{"formula": "tetragonal HfAl3", "sg": "I4/mmm, tetragonal", "case": "isolated [100] nanowire with a diameter of 0.81 nm, made, D022, Al9Hf3 per repeat unit (12 atoms), T = 300 K, conduction along the nanowire axis", "xc": "PBEsol on rescaled r²SCAN geometries", "remark": "not checked against measurements; functionals differ widely on its moments", "ballistic conductance G with a rigid -0.2 eV shift of the Fermi level [G₀]": 3.93, "ballistic conductance G with a rigid -0.1 eV shift of the Fermi level [G₀]": 4.08, "ballistic conductance G with a rigid +0.1 eV shift of the Fermi level [G₀]": 3.48, "ballistic conductance G with a rigid +0.2 eV shift of the Fermi level [G₀]": 3.97}
{"formula": "θ-Al2O3", "sg": "C2/m, monoclinic", "case": "N–vacancy complex (N_{O}–V_{Al}), charge -2, spin 1, on the Al site with 4 O at a mean 1.77 Å and the O site with 3 Al at a mean 1.83 Å, about Cs symmetry", "xc": "DD-PBE0 on HSE06 geometries", "total spin population on the Al atoms [electrons]": 0.02, "total spin population on the N atoms [electrons]": 1.77, "total spin population on the O atoms [electrons]": 0.20}
{"formula": "clean (111) surface of silver", "case": "C atom (in CH3; bonded to 3 H, and to Ag of the surface) of the adsorbed product of the step AlMe3 → AlMe2* + Me*, at a coverage of 0.87/nm²", "xc": "r²SCAN ΔSCF on r²SCAN+rVV10 geometries", "remark": "not checked against measurements; the product may have lower forms", "C 1s CLS (reference: C bonded to 3 H and Al in TMAl gas, WF of the adsorbate-free surface added) [eV]": -2.44, "initial-state part of the C 1s shift (relative to C bonded to 3 H and Al in gaseous AlMe3, after adding the adsorbate-free surface's work function) [eV]": 1.02, "final-state (screening) part of the C 1s shift (relative to C bonded to 3 H and Al in gaseous AlMe3, after adding the adsorbate-free surface's work function) [eV]": -3.46}
{"formula": "wurtzite AlN", "case": "Hf–N complex (Hf_{Al}–N_{i}), minimum-energy configuration at every charge state", "xc": "HSE06", "remark": "not checked against measurements", "(+1/0) charge transition level above the VBM at -1.5% hydrostatic volume change [eV]": 1.828, "(+1/0) charge transition level above the VBM at +1.5% hydrostatic volume change [eV]": 1.845, "(+1/0) charge transition level above the VBM at -2% biaxial strain in the (001) plane [eV]": 2.089, "(+1/0) charge transition level above the VBM at +2% biaxial strain in the (001) plane [eV]": 1.596, "Fermi level above EV at which the stable charge state changes between +1 and 0, for the lowest-energy defect orientation at -1% strain under uniaxial stress along [100] [eV]": 1.944, "Fermi level above EV at which the stable charge state changes between +1 and 0, for the lowest-energy defect orientation at +1% strain under uniaxial stress along [100] [eV]": 1.821}
{"formula": "amorphous In-Ga-Zn oxide (In:Ga:Zn = 3:1:2)", "case": "O atom (bonded to 3 In and 1 Ga; 3.96 Å from the defect) at an O vacancy with one H 2.1 Å away (charge -1; as H on metal; the missing O was bonded to 3 In; the metals nearest to the vacant site are In at 1.8 Å, In at 2.1 Å, In at 2.5 Å, In at 3.7 Å and In at 3.7 Å)", "xc": "r2SCAN", "remark": "such values missed their lab check; a learned potential made the glass; the structure isn't a minimum in HSE06; it may ionize in a larger cell; metals trap two of the electrons, and in HSE06 such forms are almost never as stable as charge +1", "NQCC C_Q for ¹⁷O [MHz]": -2.14, "EFG tensor asymmetry": 0.31}
{"formula": "a-Ga-Zn-O (cation ratio Ga:Zn = 5:1)", "case": "Ga atom (bonded to 5 O at 1.86 to 2.04 Å), undefected host, quenched structure no. 3", "xc": "r2SCAN", "remark": "such values missed their lab check; a learned potential made the glass", "⁷¹Ga quadrupole coupling C_Q (eQV_zz/h) [MHz]": 18.5, "EFG tensor asymmetry": 0.75}
{"formula": "reaction Ru(C6H6)(chd)* → Ru(C6H6)* + chd* on Al-terminated RuAl(100) precovered with 14.9 Al per nm²", "case": "1.61 nm² cell, chd: 1,3-cyclohexadiene", "xc": "RPBE//rev-vdW-DF2", "remark": "the barrier may be too high, as the path starts above the reactants' lowest state; the layer is metastable; no saddle, and the path may rise further", "E_max(proposed path) − E(gas-phase reactant) [eV]": 3.18}
{"formula": "Mg at the coincidence interface of Rh(111) with Ta-terminated WC-type TaN(0001)", "case": "one solute atom per 1.00 nm², matched at 16:13 surface cells, rotated by 13.9°, TaN strained by 1.5% and 1.5%", "xc": "r2SCAN", "remark": "not checked against measurements; an idealized interface, with no sites tried inside the TaN; the host has moments that may be an artifact; the conductor would break within itself first", "free-surface segregation energy of a substitutional solute in bulk rhodium, segregated to the TaN fracture surface (negative if bound) [eV]": 0.03}
{"formula": "gas-phase ligand exchange Rh(EtCp)(chd) + Al(CH3)3 → Rh(CH3)(chd) + Al(EtCp)(CH3)2", "case": "chd: 1,3-cyclohexadiene", "xc": "ωB97X-D3(BJ)", "r(Rh–C) for the bond formed in the first product [Å]": 2.03, "Mayer bond order of the new Rh-C bond in the first product": 0.94, "Hirshfeld atomic charge of rhodium in product 1 [e]": 0.31, "d(Al–C) of the new bond in the second product [Å]": 2.25, "Mayer bond order of the second product's new aluminum–carbon bond": 1.87, "Hirshfeld partial charge q(Al) in the second product [e]": 0.48}
{"formula": "otherwise H-passivated 4H-SiC(000-1) surface with bilayer-high steps", "case": "reaction BH2* → BH* + H* (decomposition of an adsorbed fragment; the group's H moves to a surface Si atom that is two bonds from its site) at two neighbouring atoms of a step's edge (Si-BH2 and bare Si), 2.62 nm² simulation cell", "xc": "ωB97M-V//r²SCAN+rVV10 with a CCSD(T) cluster correction", "remark": "not checked against measurements", "reaction energy ΔE [eV]": 0.39}
{"formula": "Si3N4 layer on the (001) surface of silicon", "case": "interstitial H (charge +1; 0.4 Å into the Si from the interface; nearest its centre are H at 0.0 Å, N at 1.0 Å and Si at 2.3 Å) in a stack", "xc": "PBEsol on HSE06 geometries", "remark": "atoms' shifts narrowly missed their lab check; one small model of the interface", "N 1s ΔBE due to the defect (initial state, single atom, r = 1.0 Å from the defect centre) [eV]": 2.02, "Si 2p ΔBE due to the defect (initial state, single atom, r = 2.3 Å from the defect centre) [eV]": 0.71, "defect-induced initial-state Si 2p binding-energy shift averaged over 2 atoms 2.4 Å from the defect center [eV]": 0.65, "N 1s ΔBE due to the defect (initial state, single atom, r = 2.6 Å from the defect centre) [eV]": 0.51, "N 1s ΔBE due to the defect (initial state, single atom, r = 2.8 Å from the defect centre) [eV]": 0.50, "defect-induced Si 2p core-level binding energy shift (initial-state approximation, single atom at 2.9 Å from the defect centre, lower-valued of 2 groups there) [eV]": 0.30}
{"formula": "MgO", "sg": "Fm-3m", "case": "B on Mg's site, charge +1, C3v symmetry, local vibrational mode: the 2nd highest of 3, mostly of atoms other than the defect's B", "xc": "r2SCAN", "highest single-atom kinetic energy fraction of the mode among 3 O neighbors at 1.41 Å from the defect B atom": 0.31, "fractional contribution to the mode's kinetic energy from the 2nd largest contributor of 3 oxygen atoms 1.41 Å from the defect's boron": 0.31, "kinetic energy distribution (KED) fraction for the 3rd most contributing of 3 O atoms located 1.41 Å from the defect B": 0.31, "fraction of the mode's kinetic energy localized on the defect's B atom": 0.04}